| compound | system | functional | remark | result |
|---|---|---|---|---|
| monoclinic (P21/c) Hf0.75Zr0.25O2 with Mg on 6.25% of the cation sites and compensating vacancies on 3.12% of the O sites | stress-free, one quasi-random Hf23Zr7Mg2O62 cell | r2SCAN+rVV10 | - | β 99.3 degrees; cell volume normalized per cation site 34.35 Å3 |
| amorphous SiO2 with 4.1 F per nm² | etch step (*O)3SiF + HCl(g) → (*O)2SiClF + *OH (HCl breaking the Si-O back bond), at the Si that starts bonded to F at 1.56, O at 1.61, O at 1.62 and O at 1.64 Å, whose 1.64 Å bond breaks, 1.45 nm² cell | transition-state theory on HSE06-D3(BJ)//r2SCAN+rVV10 | r2SCAN+rVV10 missed its lab check on barriers; one patch of a glass that a learned potential made; one site of one small amorphous model; the surface is metastable, as it has a lower form | decadic logarithm of the barrier-crossing frequency per vacant site in s⁻¹ from the gas at 1 Torr and 25 °C -19.0; decadic logarithm of the barrier-crossing frequency per vacant site in s⁻¹ from the gas at 1 Torr and 250 °C -9.9; decadic logarithm of the barrier-crossing frequency per vacant site in s⁻¹ from the gas at 1 Torr and 600 °C -4.9; log10 of the rate constant in s⁻¹ for passage from the adsorbed state through the TS at 25 °C -14.8; log10 of the rate constant in s⁻¹ for passage from the adsorbed state through the TS at 250 °C -3.8; log10 of the rate constant in s⁻¹ for passage from the adsorbed state through the TS at 600 °C 2.0 |